AlCu₂FeO₄ (space group P-3m1), +3% biaxial strain in the (10-10) plane
functional: MS-B86bl
magnetic moment: 0.12 μB per atom

Ba₂O₄Ta (space group I4/mmm), -1.6% uniaxial strain along [001]
functional: DFT-PBEsol
volume: 15.6 Å³ per atom

AlIn₅P₆ (space group Pm), on the lattice of In5AlAs6
functional: hybrid DFT (HSE06)
calculated smallest direct gap: 1.095 eV

Ag₈Ta (space group I4/mmm), at 4 GPa
functional: MACE-MPA-0 (machine-learned potential)
volume: 17.4 Å³ per atom